Simulation summary

Ca<sub>2</sub>AuZn<sub>2</sub>As<sub>3</sub> (calcium gold zinc arsenide) (space group #194) / r²SCAN / field gradient Vzz (Au) 48.2 ×10²¹ V/m² / field gradient's asymmetry (Au) 0.00 / quadrupole coupling size (Au) 637 MHz / highest NQR line (Au) 319 MHz
Hf-Rh-Pt compound HfRhPt<sub>4</sub> (space group #12) / r²SCAN / field gradient Vzz (Hf) 6.57 ×10²¹ V/m² / quadrupole coupling size (Hf) 536 MHz / highest NQR line (Hf) 108 MHz